DFT results

tungsten molybdenum silicide (W2MoSi6) (Fmmm, #69), Nb substitutional on W (NbW), 1 out of 6
functional: r²SCAN
density of states N(E) averaged over approximately EF ± 0.4 eV: 0.155 states/eV per atom

TiO2-II (Pbcn), (010) surface, 10.9 Å film
functional: LDA
E_vac − E_CBM: 4.82 eV
measured: TiO2 (phase not stated): electron affinity 4.1 eV

Ge3HfSi2N8 (C2, #5)
functional: LAK
CBM effective mass: 0.40 m_0

magnesium zinc oxide (Mg2ZnO3) (P-3m1, #164), (10-10) facet, 5.1 Å thick
functional: LDA
E_vac − E_CBM: 4.14 eV

MgCdSSe(11-20) surface (P3m1, #156), 16.7 Å thick
functional: PBE+D3(BJ)
E_vac − E_CBM: 4.02 eV

C2Si(11-20) surface (P3m1, #156), 5.9 Å thick
functional: r²SCAN
average nearest-neighbor distance: 1.614 Å
film thickness (nucleus to nucleus): 4.901 Å
minimum nearest-neighbour distance: 1.397 Å

magnesium cadmium zinc oxide (MgCd2Zn3O6) (P3m1, #156), neutral vacancy on the Cd sublattice (VCd) (site 2 of 2), 36-atom supercell
functional: PBE
remark: doubtful: the moment doesn't fit the electron count, so bands are partly filled on this k-mesh
cell spin magnetic moment: 1.751 Bohr magnetons
max. atomic spin moment ms: 0.383 Bohr magnetons

FeCo2Ni intermetallic (I-4m2, #119), (100) facet, 5.2 Å thick
functional: PBEsol
WF: 4.78 eV

BiAsS2I2 (Pmc21, #26)
functional: HSE06@PBE
calculated band-gap energy: 2.10 eV

GaAl3AsSb3 (R3m, #160)
functional: LDA
remark: doubtful: it includes the strain energy of another functional's geometry
formation energy per atom: -0.20 eV atom⁻¹

scandium tantalum ruthenium silicide (ScTaRu2Si2) (Pmn21, #31), (100) facet, 4.0 Å thick
functional: PBE
WF: 3.95 eV

half-Heusler ZrNiSn (F-43m), (110) surface, 4.3 Å film
functional: CHGNet 0.3.0 (machine-learned potential)
E_surf: 1.12 J/m²